{"formula": "the gas-phase dissociative electron attachment e⁻ + MoF5(NCO) → MoF5 + NCO⁻", "xc": "B2GP-PLYP-D3(BJ)//ωB97X-D3(BJ)", "remark": "not checked against measurements", "thermochemical threshold energy at 0 K [eV]": -0.87}
{"formula": "aqueous conversion of [Ga(C3H5NO2S)(H2O)3]⁺ (octahedral, singlet, ligand bound by 1 amine N, 1 carboxyl O and 1 thiol S) to [Ga(C3H6NO2S)(OH)(H2O)3]⁺ (octahedral, singlet, ligand bound by 1 amine N and 1 carboxyl O, protonated at thiol S)", "case": "balanced by liquid water; ligand, in any protonation state: L-cysteinate", "xc": "ωB97M-V/SMD//B3LYP-D4 with 12 explicit outer waters and a learned potential's vibrations", "remark": "not checked against measurements; unsure by about 10 kJ/mol", "standard Gibbs energy change at 25 °C [kJ/mol]": 6.0}
{"formula": "gaseous Sc(OH)", "case": "name: hydroxoscandium", "xc": "r2SCAN-D4//ωB97X-D3(BJ)", "remark": "not checked against measurements; not a one-electron transition, so may not be a spectrum's first strong band", "vertical ionization energy [eV]": 6.03}
{"formula": "bare Mo(110)", "case": "reaction [C4H9S]* + MoOF4 → F* + [C4H9S]MoOF3* at a full inhibitor layer of butanethiol (bound by BuSH → C4H9S* + ½ H2; 5.9 per nm²), less one molecule per cell,, 1.54 nm² cell", "xc": "r2SCAN+rVV10", "remark": "not checked against measurements; a structure isn't fully relaxed; from a constrained structure, not a true saddle; the top may be a constrained point on the way into the layer", "transition-state energy (relative to the separated reactants) [eV]": -1.60}
{"formula": "clean (0001) surface of ruthenium", "case": "reaction HfCl4 → HfCl3* + Cl* at a full inhibitor layer of hexafluoroacetylacetone (enol) (bound by Hhfac → C5HO2F6* + ½ H2; 2.5 per nm²), less one molecule per cell,, 1.57 nm² cell, gas at 10 Pa", "xc": "transition-state theory on optB88-vdW//r2SCAN+rVV10", "remark": "not checked against measurements; the product can fall back, so it assumes a further step that takes 1 s; with estimated vibrations", "log10 of the net rate per site in s⁻¹, ignoring competing reactions (150 °C)": -0.4, "log10 of the net rate per site in s⁻¹, ignoring competing reactions (250 °C)": -0.3, "log10 of the net rate per site in s⁻¹, ignoring competing reactions (350 °C)": -0.1}
{"formula": "perovskite phase of SrZrO3", "case": "(001) film at -2% biaxial strain, space group P21/m, pseudocubic axes a ≤ b", "xc": "LDA", "remark": "not checked against measurements", "lattice constant a [Å]": 3.974, "lattice constant b [Å]": 3.974, "lattice constant c [Å]": 4.121, "volume per formula unit [Å³]": 65.08, "mean bond angle at the anions that join octahedra [degrees]": 153.3, "largest deviation of a cell angle from 90° [degrees]": 0.4}
{"formula": "gaseous [TaCl5]2", "xc": "PBE0-D3(BJ)", "dipole moment [D]": 0.00, "HOMO energy [eV]": -9.09, "calculated HOMO-LUMO gap [eV]": 5.09, "zero-point energy [kJ/mol]": 37.4, "standard entropy at 298 K [J/(mol K)]": 612, "harmonic wavenumber of the strongest infrared band [cm-1]": 405}
{"formula": "amorphous In-Ga-Zn-O (In:Ga:Zn = 5:1:6)", "case": "O atom (bonded to 1 In and 3 Zn; 2.83 Å from the defect) at an O vacancy holding one H (charge -1; as H on metal; the missing O was bonded to 2 In and 2 Zn; nearest metals In at 1.6 Å, In at 1.9 Å, In at 2.5 Å, Zn at 2.5 Å and Zn at 2.8 Å)", "xc": "HSE06 on r2SCAN geometries", "remark": "such values missed their lab check; a learned potential made the glass; it may ionize in a larger cell; metals trap two of the electrons, and in HSE06 such forms are almost never as stable as charge +1; includes a lasting rearrangement of the glass", "quadrupole coupling C_Q of ¹⁷O [MHz]": 1.60}
{"formula": "non-polar orthorhombic (Pbcn) HfO2 with Mg on 3.12% of the cation sites and compensating vacancies on 1.56% of the O sites", "case": "clamped to the polar phase's (001) plane at -1% biaxial strain, in its own lowest orientation, one quasi-random Hf31MgO63 cell", "xc": "PBEsol", "remark": "not checked against measurements", "energy relative to the polar Pca21 film [meV per formula unit]": 66.9}
{"formula": "bare TiN(100) surface", "case": "reaction Mo(NtBu)2(NMe2)2 → Mo(NtBu)2(NMe2)* + NMe2* (Mo(NtBu)2(NMe2)2 = bis(tert-butylimido)bis(dimethylamido)molybdenum) at a full inhibitor layer of acetylacetone (enol) (bound by Hacac → C5H7O2* + ½ H2; 3.4 per nm²), 1.78 nm² cell", "xc": "r2SCAN+rVV10", "remark": "not checked against measurements; from a constrained structure, not a true saddle; its electronic state is in doubt", "activation barrier (from the adsorbed state) [eV]": 4.09}
{"formula": "polar orthorhombic (space group No. 29) HfO2 co-substituted with Y (3.12% of cation sites) and Sc (3.12% of cation sites) plus compensating O-site vacancies (1.56% of O sites)", "case": "stress-free, one quasi-random Hf30YScO63 cell, uniform polarization reversal with oxygen crossing the cation planes, through Pbcm", "xc": "r2SCAN+rVV10", "remark": "this method missed its lab check; real films switch at far lower fields", "intrinsic coercive field from the path's steepest slope (forward) [MV/cm]": 18.5, "intrinsic coercive field from the path's steepest slope (backward) [MV/cm]": 18.0}
{"formula": "amorphous In-Ga-Zn-O (In:Ga:Zn = 1:3:6)", "case": "Ga atom (bonded to 4 O at 1.81 to 1.87 Å), defect-free, quenched sample 4", "xc": "r2SCAN", "remark": "such values missed their lab check; a learned potential made the glass", "quadrupole coupling C_Q of ⁷¹Ga [MHz]": 6.5, "field-gradient asymmetry η": 0.42}
{"formula": "bare rutile TiO2(110)", "case": "ordered monolayer of the thiol C12H26S (R-SH → RS* + H*, R = dodecyl, H* on a surface anion), 3.49 molecules per nm², 2 per cell", "xc": "rev-vdW-DF2", "remark": "this kind of calculation missed its lab check; sensitive to the slab's thickness; such changes were mostly too negative; protons moved, so the layer isn't quite the equation's product", "change in work function on coating (the step in the vacuum level, with no band bending) [eV]": -1.20}
{"formula": "N interstitial at the asymmetric Σ75 (3 -4 0)/(2 -11 10) grain boundary in fcc Cu (misorientation 52.2°)", "case": "site ranked 30 of 90 from the most stable by a learned potential, 1.04 solute atoms per nm²", "xc": "LAK + Landauer transport", "remark": "the same calculation in r2SCAN missed its lab check on pure metals' clean boundaries", "specific resistance added to the clean boundary's [fΩ m²]": 0.124, "specific resistance [fΩ m²]": 0.325, "mean electron reflection probability [%]": 27.5, "Landauer conductance per area [×10¹⁵ S/m²]": 0.8454}
{"formula": "wurtzite AlN with Mg on 16.7% of the cation sites and Ti on 16.7% of the cation sites", "case": "(0001) film at -3% biaxial strain, one quasi-random Al32Mg8Ti8N48 cell", "xc": "LDA", "remark": "the same calculation in r2SCAN+rVV10 missed its lab check", "optical permittivity perpendicular to c": 5.33, "optical permittivity along c": 5.68}
{"formula": "gaseous InMeF(dmp)", "case": "name: (3-dimethylaminopropyl)fluoro(methyl)indium", "xc": "binary-encounter-Bethe (BEB) theory on Hartree-Fock orbitals with an ωB97M-V threshold", "remark": "not checked against measurements", "peak total electron-impact ionization cross section [Å²]": 22.2, "electron energy at the peak of the ionization cross section [eV]": 82}
{"formula": "ZnMe2 adsorbed on a free monolayer of MoS2", "case": "coverage 0.72 per nm², intact", "xc": "rev-vdW-DF2//r2SCAN+rVV10", "remark": "not checked against measurements", "adsorption energy (negative if bound) [eV]": -0.31}
{"formula": "clean (110) surface of tungsten", "case": "reaction SiH2I2 → SiH2I* + I* at a full inhibitor layer of butanethiol (bound by BuSH → C4H9* + S* + ½ H2; 2.7 per nm²), less one molecule per cell,, 1.48 nm² cell, gas at 10 Pa", "xc": "transition-state theory on r2SCAN+rVV10", "remark": "not checked against measurements; the product can fall back, so it assumes a further step that takes 1 s; with estimated vibrations", "log10 of the net rate per site in s⁻¹, ignoring competing reactions (250 °C)": 0.4, "log10 of the net rate per site in s⁻¹, ignoring competing reactions (400 °C)": 0.3, "log10 of the net rate per site in s⁻¹, ignoring competing reactions (550 °C)": 0.3}
{"formula": "Co at the coincidence interface of Ru(0001) with β-Si3N4(0001)", "case": "substituting on the most open Ru site, one solute atom per 1.58 nm², matched at 25:3 surface cells, rotated by 30°, Si3N4 strained by 2.6% and 2.6%", "xc": "r2SCAN", "remark": "not checked against measurements; an idealized interface, with no sites tried inside the Si3N4", "segregation energy from a substitutional site in bulk Ru (negative if bound) [eV]": -0.52}
{"formula": "In–Sb bond cleavage in In(OH)2(H2O)-SbH2 (a cluster model of InSb) by HCl in aqueous solution", "case": "3 further explicit waters, etchant at 1 mol/L, its parts already together, a path on which the metal first binds the new group", "xc": "ωB97M-V/C-PCM//B3LYP-D4", "remark": "this method missed its lab check; includes the metal's uptake of water; the metal may hold too few waters", "Gibbs energy of the reactant complex relative to the separated reactants (25 °C) [kJ/mol]": -57.6, "Gibbs energy of the first transition state relative to the separated reactants (In-Cl forms, 25 °C) [kJ/mol]": -58.0, "Gibbs energy of the first intermediate relative to the separated reactants (with the bond whole and a new group other than water on the metal, 25 °C) [kJ/mol]": -94.9, "Gibbs energy of the second transition state relative to the separated reactants (3 H transfers, 25 °C) [kJ/mol]": 57.8, "Gibbs energy of the second intermediate relative to the separated reactants (with the bond whole and a new group other than water on the metal, 25 °C) [kJ/mol]": -2.8, "Gibbs energy of the product complex relative to the separated reactants (25 °C) [kJ/mol]": -16.4}
{"formula": "atomic Cu adsorbed on Al-terminated θ-CuAl2(001) precovered with 10.9 Al per nm²", "case": "1.46 nm² cell", "xc": "r2SCAN+rVV10//rev-vdW-DF2", "remark": "the same calculation in rev-vdW-DF2 missed its lab check on clean surfaces", "formation energy (against Cu(s)) [eV]": -0.57}
{"formula": "reaction ZnI2(g) + e⁻ → ZnI⁺(g) + I(g) + 2e⁻", "xc": "PBE0-D3(BJ)//ωB97X-D3(BJ)", "remark": "not checked against measurements", "thermochemical threshold energy at 0 K [eV]": 11.52}
{"formula": "amorphous Al2O3 with 7.2 OH/nm²", "case": "inhibitor layer of pinacolborane (bound by HBpin + H* → BC6H12O2* + H2), 1.11 nm² cell", "xc": "r2SCAN+rVV10", "remark": "this method missed its lab check on layers' densities and losses; one patch of a glass that a learned potential made; the slab has a lower form", "saturation coverage (until sites run out or further molecules gain over 0.6 eV less than the first) [molecules per nm²]": 2.7}
{"formula": "slab of hexagonal wurtzite AlN(0001) in contact on both sides with the (0001) surface of short-circuited cobalt electrodes", "case": "8 cation planes thick, hcp Co strained to fit the film, abrupt single-domain model", "xc": "LDA on r2SCAN+rVV10 geometries", "remark": "the same calculation in r2SCAN+rVV10 missed its lab check; an electrode reconstructed; includes any change in the interface's bonding", "change in the electron barrier on polarization switching (pointing away from the electrode minus toward it) [eV]": -0.08}
{"formula": "scission of chemisorbed CH2 into adsorbed CH and adsorbed H on CsCl-type RuSi(110) with Ru/Si termination", "xc": "rev-vdW-DF2", "remark": "this method missed its lab check", "activation barrier from the adsorbed reactant [eV]": 0.24}
{"formula": "monoclinic β-Ga2O3 (C2/m) with 1.67% of the O atoms replaced by H (9.5×10²⁰ cm⁻³)", "case": "periodic array of neutral dopants, site beside 3 Ga (1 of them tetrahedral), at the undoped r2SCAN lattice, site symmetry m, no spin-orbit coupling", "xc": "r2SCAN", "remark": "not checked against measurements; another form is close in energy, and other methods may prefer it; the Fermi level is uncertain", "Fermi level above the conduction band edge [eV]": 0.859}
{"formula": "GeH(GeH3)F-H + HO2⁻ reaction (aqueous Ge–H oxidation, Ge cluster model)", "case": "3 further explicit waters, etchant at 1 mol/L, multistep oxidation", "xc": "ωB97M-V/SMD//B3LYP-D4", "remark": "this method missed its lab check; probably too high, as this functional overestimates saddles with a long O-O bond", "Gibbs energy of the second transition state relative to the separated reactants (H-O forms, Ge-H breaks and O-O breaks, 25 °C) [kJ/mol]": 108.3}
{"formula": "amorphous In-Ga-Zn-O (In:Ga:Zn = 1:1:2)", "case": "Ga atom (bonded to 4 O at 1.80 to 1.86 Å), defect-free, quenched sample 3", "xc": "LAK on r2SCAN geometries", "remark": "such values missed their lab check; a learned potential made the glass", "quadrupole coupling C_Q of ⁷¹Ga [MHz]": 11.6}
{"formula": "4-layer stack of H-MoTe2 in AbA BcB AbA BaB stacking", "case": "sites lettered from the bottom, anions in capitals", "xc": "LDA", "remark": "not checked against measurements", "spacing between the facing atomic planes of layers 1 and 2 (from the bottom) [Å]": 3.334, "spacing between the facing atomic planes of layers 2 and 3 (from the bottom) [Å]": 3.344, "spacing between the facing atomic planes of layers 3 and 4 (from the bottom) [Å]": 3.285}
{"formula": "AlI adsorbed on Al/Ni-terminated NiAl(110)", "xc": "detailed balance with unit sticking on rev-vdW-DF2", "remark": "this method missed its lab check on binding energies", "log10 of the desorption rate constant in s⁻¹ (200 °C)": -8.8, "log10 of the desorption rate constant in s⁻¹ (300 °C)": -4.4, "log10 of the desorption rate constant in s⁻¹ (400 °C)": -1.4}
{"formula": "gaseous SiMe2F", "case": "name: fluorodimethylsilicon", "xc": "ωB97M-V//ωB97X-D3(BJ)", "adiabatic electron affinity [eV]": 1.23}
{"formula": "gas-phase dissociative ionization e⁻ + LiMe → Li + CH3⁺ + 2 e⁻", "xc": "ωB97M-V//ωB97X-D3(BJ)", "remark": "not checked against measurements", "thermochemical threshold energy at 0 K [eV]": 11.86}